DFT results

compound; symmetry; theory; remark; result
Ti5Sn2O12; P21/m; r²SCAN+U+rVV10; -; "rigidity modulus 15 GPa; E 38 GPa"
SbAs3O6; P212121; r²SCAN+rVV10, from the elastic constants; -; "compressional wave speed in the polycrystal 3.45 km s⁻¹; polycrystalline transverse sound velocity 2.14 km s⁻¹; Debye characteristic temperature from elastic data 264 K"
YScC; R3; r²SCAN; the magnetic order is undecided; "highest magnetic moment on any atom 0.11 Bohr magnetons; μ_0M_s 0.09 T; magnitude of the spin polarisation P at the Fermi energy 21 %"
SrBe4O5; C2; r²SCAN; -; E_form -2.96 eV per atom